DFT results

At the PBE level, tetragonal ZrO₂ (ε_[100] = +1.6%, uniaxial) shows a theoretical band gap of 3.98 eV. In the lab, unstrained ZrO2 (tetragonal, P42/nmc) shows a band gap of 5.8 eV.